Computed values

SiO₂(101) (α-cristobalite, 4.9 single silanols/nm²), reaction O-InMe2* + MeNH2 → O-InMe(NHMe)* + CH4 (co-reactant's ligand exchange; following O-H* + InMe3 → O-InMe2* + CH4; the grafted In is bonded to one O and one OH of the surface), simulation box cross-sectional area: 1.63 nm2 by RPBE//r2SCAN+rVV10 (remark: r2SCAN+rVV10 missed its lab check on barriers) → E(TS) − E(adsorbed reactants) 1.26 eV, energy of the transition state with respect to the infinitely separated reactants 0.65 eV